Within hybrid DFT (HSE06), Al1 Ge2 Li1 P4 (I4̄) is found to have a magnetic moment of 0.00 μ_B/atom.